Relaxed structures from a DFT study of the reaction TiCpCl3* → Ti(cyclo[CCHCHCHCH])Cl3* + H* on Al-terminated γ-TiAl(110) precovered with 3.7 CH3CH(CH2)CH3 per nm²

They can include metastable forms and reference structures, such as a clean host or a free molecule. Learned potentials proposed many of the starting structures, and made any amorphous part.

A slab (Al48C20H45Ti36), relaxed in rev-vdW-DF2 with the first 48 atoms held:
149
Lattice="12.1905 0 0 -4.0635 11.2331 0 0 0 27.5" pbc="T T F"
Al 0 1.404 6
Al 4.064 1.404 6
Al 8.127 1.404 6
Al 0 4.212 6
Al 4.064 4.212 6
Al 8.127 4.212 6
Al 0 7.021 6
Al 4.064 7.021 6
Al 8.127 7.021 6
Al 0 9.829 6
Al 4.064 9.829 6
Al 8.127 9.829 6
Ti 2.032 0 7.404
Ti 6.095 0 7.404
Ti 10.159 0 7.404
Ti 2.032 2.808 7.404
Ti 6.095 2.808 7.404
Ti 10.159 2.808 7.404
Ti -2.032 5.617 7.404
Ti 2.032 5.617 7.404
Ti 6.095 5.617 7.404
Ti -2.032 8.425 7.404
Ti 2.032 8.425 7.404
Ti 6.095 8.425 7.404
Al 0 1.404 8.808
Al 4.064 1.404 8.808
Al 8.127 1.404 8.808
Al 0 4.212 8.808
Al 4.064 4.212 8.808
Al 8.127 4.212 8.808
Al 0 7.021 8.808
Al 4.064 7.021 8.808
Al 8.127 7.021 8.808
Al 0 9.829 8.808
Al 4.064 9.829 8.808
Al 8.127 9.829 8.808
Ti 2.032 0 10.212
Ti 6.095 0 10.212
Ti 10.159 0 10.212
Ti 2.032 2.808 10.212
Ti 6.095 2.808 10.212
Ti 10.159 2.808 10.212
Ti -2.032 5.617 10.212
Ti 2.032 5.617 10.212
Ti 6.095 5.617 10.212
Ti -2.032 8.425 10.212
Ti 2.032 8.425 10.212
Ti 6.095 8.425 10.212
Al 0.004 1.412 11.587
Al 4.062 1.399 11.614
Al 0.011 4.24 11.601
Al 4.07 4.223 11.626
Al 8.12 4.164 11.615
Al 4.086 7.027 11.634
Al 8.125 6.995 11.607
Al -0.004 7.055 11.634
Al -0.005 9.829 11.638
Al 8.125 9.827 11.601
Al 8.109 1.385 11.703
Al 4.076 9.839 11.704
Ti 2.022 2.847 13.005
Ti 10.203 2.812 12.962
Ti 10.152 5.612 12.971
Ti 1.997 5.684 13.028
Ti -2.107 8.426 13.017
Ti -2.082 11.222 13.003
Ti 6.161 11.201 13.05
Ti 6.01 2.769 13.132
Ti 6.178 5.554 13.075
Ti 6.215 8.386 13.059
Ti 2.045 8.483 13.115
Ti 6.013 0.013 13.165
Al 0.018 1.455 14.298
Al 8.23 4.112 14.291
Al 0.006 4.246 14.309
Al 3.98 4.263 14.311
Al 4.132 6.991 14.297
Al 3.854 1.395 14.351
Al -0.093 7.041 14.358
Al -0.135 9.788 14.358
Al 8.107 6.938 14.725
Al 4.472 9.754 14.834
Al 8.104 9.913 14.75
C 5.813 1.391 15.127
H 6.499 2.296 15.133
H 6.505 0.491 15.159
Al 9.402 1.511 15.158
H 3.948 1.384 16.387
C 5.071 1.412 16.521
H 2.434 7.545 16.518
H -1.721 10.768 16.516
H 5.11 3.587 16.707
H 9.106 5.708 16.74
H 6.026 5.783 16.73
C 8.633 6.708 16.683
H 5.469 8.574 16.73
C 8.392 10.158 16.75
H 0.946 1.628 16.808
H -1.233 3.722 16.81
H 9.465 7.422 16.828
C 4.657 9.327 16.824
H 1.132 10.482 16.809
H 7.509 10.717 17.11
C 9.218 1.562 17.152
H 8.288 9.152 17.174
C 5.344 2.689 17.299
H 3.796 6.691 17.294
H 5.154 10.213 17.253
C -2.512 10.807 17.299
C 5.4 0.184 17.355
H 8.281 1.032 17.399
H 8.541 3.592 17.439
C 3.018 7.46 17.449
H 10.022 0.907 17.542
H 6.468 0.198 17.612
H 6.409 2.737 17.568
C 1.328 1.04 17.663
C 6.524 5.765 17.713
H 7.098 7.818 17.733
H 6.977 4.772 17.839
C 7.601 6.838 17.814
C 3.637 8.8 17.845
C 9.26 2.896 17.913
C 10.639 3.554 17.854
H 2.809 9.518 17.928
H 2.256 1.53 18.006
H 4.75 2.72 18.226
H 2.339 7.084 18.232
H 4.822 0.178 18.29
H -0.797 2.912 18.335
H -1.687 9.019 18.251
H -1.546 4.529 18.365
H 0.588 1.118 18.477
H 5.757 5.879 18.496
C -1.979 10.046 18.519
H -1.101 10.543 18.96
C 8.265 6.78 19.197
H 5.128 8.003 19.232
C 4.283 8.71 19.236
H 8.767 5.81 19.339
H 9.02 7.568 19.317
H -2.756 9.984 19.299
H 7.824 2.263 19.444
C 8.836 2.692 19.373
H 4.674 9.69 19.554
H 9.528 1.992 19.872
H 8.845 3.636 19.94
H 7.52 6.894 20.002
H 3.558 8.369 19.993
